crystal & system & theory & remark & result \\
\hline
β-phase Si3N4 (0001) surface functionalized with NH2 at 6.0 groups/nm² and NH at 6.0 groups/nm² & etch step (*N)2ZrF2 + H2O(g) → (*N)ZrF2(OH) + *NH (H2O breaking the Zr-N back bond; once the site has reacted with 1 HF; Zr in place of the reacting Si atom; the site also has a dative bond to *NH; the site also has a dative bond to *NH2), 1.50 nm² cell & HSE06-D3(BJ)//r2SCAN+rVV10 & not checked against measurements; other bonds change too & reaction energy (from the separated reactants to the product, at the best site found) -0.83 eV \\
F transfer from adsorbed SiClF2 to the Ni/Si-terminated NiSi(010) surface (unit cell with b < a < c) to give SiClF* and F* & - & optB88-vdW//rev-vdW-DF2 & not checked against measurements & reaction energy (each species adsorbed separately) -0.47 eV \\
amorphous SiO2 film surface with an areal OH density of 4.1/nm² & reaction O-H* + HfCpCl3 → O-HfCl3* + CpH (HfCpCl3 = trichloro(cyclopentadienyl)hafnium) at a full inhibitor layer of (dimethylamino)trimethylsilane (bound by SiMe3(NMe2) + H* → SiC3H9* + C2H7N; 2.8 per nm²), 1.45 nm² cell & rev-vdW-DF2//r2SCAN+rVV10 & not checked against measurements; one patch of a glass that a learned potential made; the slab has a lower form & reaction energy (from the separated reactants to the adsorbed products) 1.75 eV; reaction energy (from the separated reactants to the separated products) 0.58 eV \\
AlHI* ⟶ AlH* + I* at the Al-terminated (110) facet of γ-phase TiAl & - & optB88-vdW//rev-vdW-DF2 & this method puts whole depositions too far uphill & reaction energy (each species adsorbed separately) 0.08 eV \\
SiH3* dissociation to SiH2* + H* at the (10-11) surface of ruthenium & - & optB88-vdW//rev-vdW-DF2 & not checked against measurements & reaction energy (each species adsorbed separately) -0.24 eV \\
monoclinic HfO2(001) after amination to coverages of 3.8 nm⁻² bridging NH2 and 3.8 nm⁻² bridging OH & reaction aniline → NHPh* + H* (by N-H scission), 1.06 nm² cell & ωB97M-V//r2SCAN+rVV10 & not checked against measurements; the slab has a lower form & reaction energy (from the separated reactants to the adsorbed products) -0.46 eV \\
TiN(100) (clean surface) & reaction SiMe3(NHSiMe3) → SiMe3* + NHSiMe3* (SiMe3(NHSiMe3) = hexamethyldisilazane), 1.16 nm² cell & optB88-vdW//r2SCAN+rVV10 & not checked against measurements & reaction energy (from the separated reactants to the adsorbed products) -0.77 eV \\
the reaction Si2Cl6* → 2 SiCl3* on Si-terminated C54-TiSi2(111) & - & r2SCAN+rVV10//rev-vdW-DF2 & not checked against measurements & reaction energy (each species adsorbed separately) -1.11 eV \\